Co2Te2ClBr in Pmm2 by HSE06 (remark: doubtful) -> DOS near EF (about ±0.4 eV) 0.222 states/eV per atom
Ti2InN in P63/mmc by r2SCAN+D3(BJ)-ATM -> DOS near EF (about ±0.4 eV) 0.501 states/eV per atom
Mg3YSc3 in P63/m by HSE06 -> calculated band-gap energy 0.00 eV
NbRuPt2 in P4/mmm by PBEsol -> DOS near EF (about ±0.4 eV) 0.574 states/eV per atom, G_VRH 158.1 GPa, E_VRH 402.4 GPa, elastic modulus C11 450.7 GPa, elastic modulus C12 222.9 GPa, elastic modulus C13 211.8 GPa
Rb2VF2Br4 in I4/mmm by PBEsol -> volume per atom 28.8 Å³ per atom
Ru3Pt4NiAl4 in Cm, neutral Al vacancy (next to 3 Al, 4 Pt and 3 Ru), 36-atom cell by PBEsol -> DOS near EF (about ±0.4 eV) 0.789 states/eV per atom
Ti6N in P-31m, C_N defect, 1 out of 4 by r2SCAN -> substitutional energy 2.31 eV
In2GaPSb2 in I-4m2, (100)-oriented surface, 6.6 Å thick film by HISS -> electron affinity 4.41 eV
IrCoGe2 in Fm-3m, (110)-oriented surface, 4.2 Å thick film by r2SCAN -> DOS near EF (about ±0.2 eV) 0.681 states/eV per atom, spin polarization P close to the Fermi level -26.06 %, max. atomic spin moment ms 1.688 Bohr magnetons
Hf4Ru5Sn in P4/mmm, (101)-oriented surface, 9.5 Å thick film by r2SCAN -> specific surface energy 2.80 J/m2
rhombohedral strontium uranate, (11-20)-oriented surface, 7.8 Å thick film by r2SCAN+D3(BJ)-ATM -> electron affinity 2.81 eV
TiNbO4 in I41md by r2SCAN -> lattice constant a 6.679 Å, unit-cell edge length c 6.002 Å, crystal density 5.080 g/cm^3, mean NN distance 1.988 Å, shortest nearest-neighbor distance 1.984 Å
MgPdF4 in Cmmm, (010) surface, 6.7 Å film by r2SCAN -> specific surface energy 0.54 J/m2
Ta3WRu2 in P4/mmm, (101) surface, 6.0 Å film by PBEsol -> specific surface energy 3.41 J/m2
Ta3Mo5 in Im-3m, neutral Ta-on-Mo antisite (next to 8 Mo), 32-atom cell by r2SCAN+SOC -> DOS near EF (about ±0.4 eV) 0.573 states/eV per atom
LiNbOsSn in F-43m by r2SCAN -> ΔHf -0.37 eV per atom
SnSeCNF in Pnma by optPBE-vdW -> volume per atom 21.5 Å³ per atom
BaScZn2 in P4/mmm, (110)-oriented surface, 7.5 Å thick film by optB88-vdW -> vacuum work function 1.76 eV
K2NiF4-type dicalcium silicate, H_O defect (next to 2 Si), 1 out of 20 by MACE-MPA-0 (machine-learned potential) -> substitutional energy 5.70 eV
Mn3Fe4 in R3m by MEAM (force field) (remark: not the ground state) -> lowest optical phonon frequency at Γ (imaginary shown as negative) 41.03 cm^-1
PtPd3Te8 in P-3m1, In_Pd defect (site 2 of 2), 1 out of 9 by PBEsol -> substitutional energy 0.67 eV
ZrMn2B2 in I4/mmm, (100)-oriented surface, 8.4 Å thick film by PBEsol -> DOS near EF (about ±0.2 eV) 0.697 states/eV per atom, spin polarization P close to the Fermi level 16.48 %, max. atomic spin moment ms 2.502 Bohr magnetons
Sr3BiS4 in I4/mmm, V_S^{×} defect (next to 1 Bi and 5 Sr), vs. pure elements, 32 atoms/cell by WC (remark: doubtful: it includes the strain energy of another functional's geometry) -> formation enthalpy 3.11 eV
YGaSe2 in R-3m, neutral Y vacancy, 28-atom cell, from the pure elements by PBEsol -> formation enthalpy 5.55 eV